The reaction Cl* + H* → HCl(g) (recombinative desorption) at neighbouring atoms of two dimers in one row (Si-Cl and Si-H) on otherwise H-covered Si(001)-(2×1) with an in-plane strain of +1.5% (2.44 nm² surface cell) was studied in rev-vdW-DF2//r2SCAN+rVV10 (remark: not checked against measurements), where its reaction energy to the separated products equals 3.08 eV, its E<sub>rxn</sub>, adsorbed final state, no desorption equals 2.87 eV and its desorption energy of the gaseous product equals 0.21 eV. The ligand transfer F* + Hhfac → hfac* + HF, which hands hfac to a top Mg atom (originally bonded to 5 F) on MgF<sub>2</sub>(110) facet (1.58 nm² surface cell) was studied in RPBE//r2SCAN+rVV10 (remark: r2SCAN+rVV10 missed its lab check on barriers; a lower path may exist; the product has a lower form; the products lie above the transition state; the saddle covers only part of the step), where its highest overall barrier between any state and a later state, with the desorption step counted equals 1.30 eV. The reaction RuO4 → RuO3* + O* at a full inhibitor layer of 1,2,4-triazole (bound by triazole → C2H2N3* + ½ H2; 5.6 per nm²), less one molecule per cell, on bare TiN(100) (1.78 nm² cell) was studied in rev-vdW-DF2//r2SCAN+rVV10 (remark: not checked against measurements), where its reaction energy from the separated reactants to the adsorbed products equals -3.87 eV. Within PBE0-D3(BJ)/SMD//B3LYP-D4, the aqueous cleavage of the Si-O bond of SiF3-OB(OH)3⁻ (a cluster model of borosilicate glass) by HF with H3O⁺ (extra explicit H2O: 3, etchant: 1 mol/L, preassociated, mechanism: associative) (remark: this method missed its lab check) is found to have a Δ‡G at 25 °C (greatest increase from the reactants or any preceding local minimum) of 32.5 kJ/mol and a log10 of the per-bond transition state theory rate in s⁻¹ at 25 °C with 1 M preformed etchant complex of 7.1.